Q: What does HSE06 give for monoclinic Ca2BN5 (space group C2/m, No. 12)?
A: The magnetic moment per atom is 0.00 Bohr magnetons per atom.

Task: estimate the r²SCAN result for hexagonal SnBaN2 (space group P6_3/mmc, No. 194).
Answer: magnetic moment per atom 0.00 Bohr magnetons per atom

Q: What does HSE06 give for TlBiTi2O6 (space group R3m)?
A: The calculated VBM–CBM gap is 2.22 eV.

Q: What does r²SCAN give for hexagonal ZnHf6Sb2 (space group P-62m, No. 189)?
A: The mass per unit volume is 12.15 g/cm3, the energy above the convex hull of competing phases is -40 meV atom⁻¹, the cohesive energy per atom is 5.49 eV/atom and the electronic density of states at the Fermi level N(E_F) is 0.38 per eV per atom.

Task: estimate the HSE06 result for orthorhombic potassium metatitanate (space group Cmc2_1, No. 36).
Answer: calculated VBM–CBM gap 5.44 eV

Task: estimate the HSE06 result for rhombohedral bismuth chloride (space group R32, No. 155).
Answer: calculated VBM–CBM gap 3.06 eV

Q: What does r²SCAN+rVV10 give for orthorhombic germylene (space group Cmcm, No. 63)?
A: The mass per unit volume is 3.08 g/cm3, the energy above the convex hull of competing phases is 113 meV atom⁻¹ and the cohesive energy per atom is 2.80 eV/atom.

Task: estimate the r²SCAN+rVV10, from the optical spectrum result for tetragonal zirconium silicon telluride (space group P4/nmm, No. 129).
Answer: ω_p,intra 3.40 eV